Calculated properties

1. N2 Sr1 Ti1 (P4/nmm, no. 129), Li-on-Sr substitution (Li_{Sr}): hybrid DFT (HSE06) acceptor level (0/-) above Ev 0.01 eV, acceptor level (0/-) below Ec 1.94 eV
2. P (Pmna): r2SCAN+rVV10 monolayer thickness between outermost atomic centers 2.09 angstrom, bulk interlayer spacing 5.68 angstrom, shortest interlayer contact 3.63 angstrom
3. Ga1 In1 O4 Zn1 (P2/m, no. 10), complex formed by a W-on-In substitution and a N-on-O substitution (W_{In}–N_{O}), ordered arrangement of the alloy atoms: DFT (r2SCAN) (remark: N_O–W_In(+7) has rearranged away from the named sites; N_O–W_In(+7) may not be converged) metastable transition level (7+/6+) above Ev -0.39 eV
4. (0001)-oriented O3 Sn2 surface (R-3, no. 148), Sn termination above 3 O: r2SCAN+rVV10 vertical relaxation of surface tin (negative towards the centre of the slab) 0.01 angstrom
5. Bi1 Ge1 Te3 (P-31m, no. 162), H in an interstitial position (H_{i}): r2SCAN+rVV10 with HSE06 band edges transition level (+/-) above Ev 0.32 eV, transition level (+/-) below Ec 0.43 eV
6. GdBiO4 (P21/c), (001) surface, ending in O over GdO: DFT (r2SCAN) local magnetic moment of the topmost Gd atoms 6.83 μB
7. (011)-oriented Sc2 Y1 Zn1 surface (Immm, no. 71), Sc termination above Zn and, on the other side, Y termination above Sc: DFT (r2SCAN) mean surface energy γ 1.39 J/m^2, average tensile surface stress (τ11 + τ22)/2 1.0 N/m
8. B2 Be1 Na2 O5 (C2/c, no. 15), Al-on-Be substitution (Al_{Be}): r2SCAN with HSE06 band edges emission linewidth at 300 K for hole capture by the 0 charge state 1.13 eV
9. MnSiO3 (Pbcn), (001) surface, ending in O over SiO: r2SCAN+U E_surf 0.85 J/m^2
10. Sc1 Se3 Y1 (C2/m, no. 12), Zr-on-Y substitution (Zr_{Y}): hybrid DFT (HSE06) donor level (+/0) above Ev 1.43 eV, donor level (+/0) below Ec 0.01 eV
11. C10H12CuN2O8S2 (P2_1/c, no. 14): r2SCAN+rVV10 monolayer total magnetic moment 1 μB per formula unit, monolayer thickness between outermost atomic centers 6.99 angstrom, bulk interlayer spacing 7.76 angstrom, shortest interlayer contact 2.16 angstrom
12. Al2SbAs (P-4m2), Sm on Al's site, in the growth that favours it most: r2SCAN+rVV10 with HSE06 band edges formation energy E_f of the defect with charge +1 for a Fermi level at the top of the valence band 2.43 eV, formation energy E_f of the defect with charge 0 for a Fermi level at the top of the valence band 2.26 eV, formation energy E_f of the defect with charge -1 for a Fermi level at the top of the valence band 3.91 eV
13. Ca2ZnN2 (I4/mmm), C on N's site: hybrid DFT (HSE06) donor level (+/0) above Ev 0.38 eV, donor level (+/0) below Ec 1.27 eV, acceptor level (0/-) above Ev 0.97 eV, acceptor level (0/-) below Ec 0.68 eV
14. Cd2 Hg1 S3 (Cmc2_1, no. 36), La-on-Hg substitution (La_{Hg}), growth conditions giving the lowest defect formation energy: r2SCAN+rVV10 with HSE06 band edges formation energy E_f of the defect with charge +1 for a Fermi level at the top of the valence band 0.03 eV, formation energy E_f of the defect with charge 0 for a Fermi level at the top of the valence band 1.63 eV, formation energy E_f of the defect with charge -1 for a Fermi level at the top of the valence band 4.03 eV
15. ordered Cd0.2Zn0.8Se (R3m, no. 160), Cd vacancy (V_{Cd}): r2SCAN with HSE06 band edges (remark: further charges may be stable) no. of unpaired electrons for defect charge 0 2, no. of unpaired electrons for defect charge -1 1, no. of unpaired electrons for defect charge -2 0.00
16. (001)-oriented K2NiF4-type Ba2ZrO4 surface, O termination above Ba: DFT (r2SCAN) E_surf 0.60 J/m^2